Simulation summary

| Compound | Symmetry | Case | Functional | Remark | Result |
|---|---|---|---|---|---|
| α-alumina | R$\bar{3}$c | Al vacancy paired with a Cl-on-O substitution, in its lowest form at each charge | DFT-r2SCAN | the spin is unsure; not checked against measurements | relaxation volume in charge state 0 8.5 Å³; slope of the defect formation energy versus biaxial strain in the (001) plane (tensile positive) for charge state 0 -238 meV/%; dE_f/dε for uniaxial stress ∥ [100] (ε > 0 in tension, q = 0, min. over orientations) -167 meV/%; strain sensitivity of the defect formation energy under [100] uniaxial tensile stress, signed maximum over orientations (q = 0) 20 meV/% |
| rutile tin dioxide | P4$_2$/mnm | In-on-Sn substitution paired with an Al-on-Sn substitution, in its lowest form at each charge | DFT-HSE06 | not checked against measurements | relaxation volume for q = -1, E$_F$ at the VBM -2.4 Å³; relaxation volume in charge state -1 with the Fermi level at the conduction band minimum -11.2 Å³ |
| monoclinic hafnium oxide | - | Ta-on-Hf substitution paired with a Sr-on-Hf substitution, in its lowest form at each charge | DD-r²SCAN | not checked against measurements | relaxation volume for q = -1, E$_F$ at the VBM 10.0 Å³; relaxation volume in charge state -1 with the Fermi level at the conduction band minimum 8.8 Å³; rate of change of the formation energy with equibiaxial tensile strain in (001), charge -1, Fermi level at the top of the valence band -223 meV/%; formation energy change per unit tensile strain under [100] uniaxial stress, q = -1, E$_F$ at the valence band maximum -108 meV/% |
| hafnium silicate | I4$_1$/amd | Ti-on-Hf substitution paired with a P-on-Si substitution, in its lowest form at each charge | DFT-r2SCAN | not checked against measurements | relaxation volume in charge state 0 -3.1 Å³ |
| 4H-silicon carbide | - | Ti-on-Si substitution paired with a S-on-C substitution, in its lowest form at each charge | DFT-r2SCAN | not checked against measurements | relaxation volume for q = +1, E$_F$ at the VBM 14.7 Å³; relaxation volume in charge state +1 with the Fermi level at the conduction band minimum 15.1 Å³; rate of change of the formation energy with equibiaxial tensile strain in (001), charge +1, Fermi level at the top of the valence band -539 meV/%; strain derivative of the defect formation energy for uniaxial stress along [100] (tensile strain positive), charge state +1, E$_F$ at the VBM, minimum over defect orientations -218 meV/%; strain coefficient of the formation energy (tension positive) for uniaxial loading along [100] with free lateral relaxation, most positive over orientations, charge +1, Fermi level at E$_V$ -210 meV/% |
| aluminum nitride | - | Hf-on-Al substitution paired with a Ga-on-Al substitution, in its lowest form at each charge | DD-r²SCAN | not checked against measurements | relaxation volume in charge state 0 11.4 Å³; slope of the defect formation energy versus biaxial strain in the (001) plane (tensile positive) for charge state 0 -245 meV/%; dE_f/dε for uniaxial stress ∥ [100] (ε > 0 in tension, q = 0, min. over orientations) -92 meV/%; strain sensitivity of the defect formation energy under [100] uniaxial tensile stress, signed maximum over orientations (q = 0) -78 meV/% |
| bixbyite indium oxide | - | Mo-on-In substitution paired with an Al-on-In substitution, in its lowest form at each charge | DD-r²SCAN | not checked against measurements | relaxation volume for q = +2, E$_F$ at the VBM -11.7 Å³; relaxation volume in charge state +2 with the Fermi level at the conduction band minimum -0.3 Å³ |
| gallium nitride | - | Li-on-Ga substitution paired with a Fe-on-Ga substitution, in its lowest form at each charge | DD-r²SCAN | the spin is unsure; not checked against measurements | relaxation volume in charge state 0 3.1 Å³; slope of the defect formation energy versus biaxial strain in the (001) plane (tensile positive) for charge state 0 -78 meV/%; dE_f/dε for uniaxial stress ∥ [100] (ε > 0 in tension, q = 0, min. over orientations) -37 meV/%; strain sensitivity of the defect formation energy under [100] uniaxial tensile stress, signed maximum over orientations (q = 0) -21 meV/% |